HSE06 hybrid DFT run on Sc2Sr2O5 (space group P4/mmm), -3% uniaxial strain along [100] finished: average volume per atom = 14.5 Å³/atom